Simulation summary

formula, space group, system, method, result
ramsdellite TiO₂, No. 62, ε_biax = +2% in the (100) plane, SevenNet-0 (machine-learned potential), total energy per atom referenced to zero strain 5.522 meV per atom; avg. in-plane stress (+ = tension) 3.646 GPa
Ir₂TiWO₈, No. 35, ε_biax = +1% in the (100) plane, PET-OMat-S (machine-learned potential), total energy per atom referenced to zero strain 3.483 meV per atom; avg. in-plane stress (+ = tension) 4.849 GPa
Cr2Rh3, I4/mmm, +4.5% shear strain between [110] and [001], MACE-MPA-0 (machine-learned potential), total energy per atom referenced to zero strain 11.33 meV per atom; shear stress σs 5.922 GPa
Ti₂LaNaO₆, No. 123, "ε_[110] = +1.6%, uniaxial", GGA-PBEsol, "total energy per atom referenced to zero strain 2.323 meV per atom; uniaxial stress (+ tensile, − compressive) 4.067 GPa"
ordered Zr₂FePtSb₀.₅As₁.₅, No. 5, ε_biax = -4.5% in the (100) plane, PET-MAD-S 1.6 (machine-learned potential), total energy per atom referenced to zero strain 58.73 meV per atom; avg. in-plane stress (+ = tension) -11.55 GPa
AlGa₅N₃As₃, No. 156, ε_biax = -2.4% in the (0001) plane, PET-MAD-S 1.6 (machine-learned potential), total energy per atom referenced to zero strain 11.96 meV per atom; avg. in-plane stress (+ = tension) -4.961 GPa
NiWO4, P2/c, "+2% biaxial strain in the (010) plane, other dimensions held", SevenNet-0 (machine-learned potential), total energy per atom referenced to zero strain 8.369 meV per atom; avg. in-plane stress (+ = tension) 5.817 GPa
VTiGe₂, No. 25, "(100) plane strained biaxially by +3%, remaining dimensions unchanged", PET-OMAD-S (machine-learned potential), total energy per atom referenced to zero strain 25.97 meV per atom; avg. in-plane stress (+ = tension) 8.984 GPa